Simulation summary

Q: What does r2SCAN give for an O atom (bonded to 1 In, 1 Ga and 2 Zn; 2.50 Å from the defect) at an O vacancy with one H 3.7 Å away (charge -1; as H on metal; the missing O was bonded to 1 Ga and 3 Zn; the metals nearest to the vacant site are Ga at 1.3 Å, Ga at 1.7 Å, Zn at 2.3 Å, Zn at 3.3 Å and Zn at 3.4 Å) in amorphous oxide with a metal composition of In:Ga:Zn = 1:3:6 (remark: such values missed their lab check; a learned potential made the glass; metals trap two of the electrons, and in HSE06 such forms are almost never as stable as charge +1; the sign means little, as η is near 1)?
A: The quadrupole coupling C_Q of ¹⁷O is -1.84 MHz and the field-gradient asymmetry η is 0.98.

Q: What does HSE06 (partly with r²SCAN force constants) + T-matrix and Boltzmann transport give for Hf on the Al site in α-aluminium oxide (defect charge -1, conc. 1E20 cm-3, w/o free-carrier scattering, directional avg.) (remark: the same calculation in r2SCAN missed its lab check on dopants that give free carriers; the defect's scattering is probably a little low; may not be converged in the phonon mesh)?
A: The lattice thermal conductivity at 200 K is 32.6 W/(m K), the lattice thermal conductivity at 400 K is 17.7 W/(m K) and the lattice thermal conductivity at 600 K is 12.7 W/(m K).

Q: What does ωB97M-V//ωB97X-D3(BJ) give for gaseous Hf(allyl)(NMe2)3 (name: (allyl)tris(dimethylamido)hafnium)?
A: The N 2p share of the orbital emptied by vertical ionization is 70 %, the H 1s share of the orbital emptied by vertical ionization is 16 %, the C 2p share of the orbital emptied by vertical ionization is 7 %, the Hf 5d share of the orbital emptied by vertical ionization is 5 % and the root-mean-square radius of the orbital emptied by vertical ionization is 2.3 Å.

Task: estimate the r2SCAN result for an O atom (bonded to 1 In and 2 Ga; 2.87 Å from the defect) at an O vacancy with one H 2.1 Å away (charge -1; as H on metal; the missing O was bonded to 2 In and 1 Ga; the metals nearest to the vacant site are Ga at 1.6 Å, In at 2.0 Å, In at 2.2 Å, In at 3.7 Å and Ga at 3.7 Å) in a-In-Ga-O (cation ratio In:Ga = 1:1) (remark: not checked against measurements; a learned potential made the glass; it may ionize in a larger cell; metals trap two of the electrons, and in HSE06 such forms are almost never as stable as charge +1; without the cell's charged background, about 0.2 eV higher per unit of positive charge; with the core hole its sign may differ).
Answer: initial-state O 1s binding-energy shift (relative to its element's mean in the defect-free film) 0.36 eV and initial-state O 1s binding-energy shift (relative to the same atom without the defect) 0.01 eV

Q: What does r2SCAN give for As on Si's site next to S on C's site in 4H-SiC [P63mc] (in its lowest form at each charge) (remark: not checked against measurements)?
A: The relaxation volume (charge +1, Fermi level at the valence band top) is 14.9 Å³, the relaxation volume (charge +1, Fermi level at the conduction band bottom) is 15.3 Å³, the slope of the formation energy with tensile biaxial strain in the (001) plane (charge +1, Fermi level at the valence band top) is -377 meV/% and the slope of the formation energy with tensile strain under uniaxial stress along [100] (charge +1, Fermi level at the valence band top) is -151 meV/%.

Task: estimate the r2SCAN result for an In atom (bonded to 5 O; 3.03 Å from the defect) at an O vacancy with one H 4.3 Å away (charge +1; as H on metal; the missing O was bonded to 1 In and 2 Ga; the metals nearest to the vacant site are Ga at 1.9 Å, In at 2.0 Å, Ga at 2.3 Å, In at 2.9 Å and Ga at 3.5 Å) in a-In-Ga-O (cation ratio In:Ga = 1:2) (remark: not checked against measurements; a learned potential made the glass; without the cell's charged background, about 0.2 eV higher per unit of positive charge; with the core hole its sign may differ).
Answer: initial-state In 1s binding-energy shift (relative to its element's mean in the defect-free film) 0.46 eV and initial-state In 1s binding-energy shift (relative to the same atom without the defect) 0.45 eV

Task: estimate the rev-vdW-DF2 result for N2H4(ad) → NH2NH(ad) + H(ad) on EtCp/Ir(111) (EtCp precoverage 1.9 × 10¹⁴ cm⁻²) (periodic surface cell of 1.61 square nanometres) (remark: this method missed its lab check on clean surfaces' barriers; any barrier to entering the layer is left out).
Answer: energy of the transition state relative to the gas-phase reactant -0.56 eV

Q: What does PBEsol give for the band of the N-H stretch of NH bonded to two Mo and N (one mode per cell) at the reacting site after the step N2H4 → NHNH2* + H* (N2H4 dissociates at a bond to H) on bare (110)-oriented Mo (slab model with a cell area of 1.1 nm²) (remark: not checked against measurements; the product may have lower forms)?
A: The infrared intensity (per cell, field normal to the surface) is 1.7 km/mol.

Q: What does DD-PBE0 give for an O vacancy holding one H in amorphous In-Ti oxide (In:Ti = 5:1) (site mean) (remark: a learned potential made the glass; not checked against measurements; leaves out levels buried in the valence band, so may be too shallow; some of its traps are shallow in r2SCAN, and may ionise in a larger cell)?
A: The filled Kohn-Sham defect level relative to the conduction band minimum (charge -1) is -1.62 eV.

Task: estimate the LC-ωPBE-D3(BJ)/SMD//B3LYP-D4 result for Ge–Si bond cleavage in GeH2(SiH3)-SiH3 (a cluster model of SiGe) by HF2⁻ in aqueous solution (1 explicit waters beyond the reactants, c(etchant) = 1 mol/L, direct, no adduct) (remark: this method missed its lab check; with so few waters the barrier may be far off; ωB97M-V's barriers for Ge and SiGe are far above those from measured etch rates).
Answer: Gibbs energy barrier at 25 °C (largest rise from the reactants or any minimum reached first) 169.6 kJ/mol and log10 of the Eyring rate per bond in s⁻¹ (25 °C, 1 mol/L of etchant) -16.9

Q: What does ωB97M-V/C-PCM//B3LYP-D4 give for the aqueous cleavage of the Si-Si bond of Si(OH)F-Si on an edge of a ten-atom cage cut from silicon and capped with H, as on a (100) face (a cluster model of silicon) by HF2⁻ with NH4⁺ (3 further explicit waters, etchant at 1 mol/L, its parts already together, associative path) (remark: this method missed its lab check)?
A: The Gibbs energy of the reactant complex relative to the separated reactants (25 °C) is 18.3 kJ/mol, the Gibbs energy of the first transition state relative to the separated reactants (Si-F forms and 2 H transfers, 25 °C) is 45.4 kJ/mol, the Gibbs energy of the first intermediate relative to the separated reactants (adduct, 25 °C) is 16.1 kJ/mol, the Gibbs energy of the second transition state relative to the separated reactants (Si-Si breaks, 25 °C) is 41.9 kJ/mol, the Gibbs energy of the second intermediate relative to the separated reactants (with the bond broken and a new group on the center, 25 °C) is 36.5 kJ/mol and the Gibbs energy of the product complex relative to the separated reactants (25 °C) is -108.0 kJ/mol.

Task: estimate the ωB97M-V//ωB97X-D3(BJ) result for the gas-phase ligand exchange Ru(C2H5)Cp(CO)2 + GeH4 → RuHCp(CO)2 + GeH3CH2CH3 (remark: not checked against measurements; part of the path wasn't followed, so the barrier may be higher).
Answer: activation enthalpy at 298 K (from separated reactants, singlet path) 193.6 kJ/mol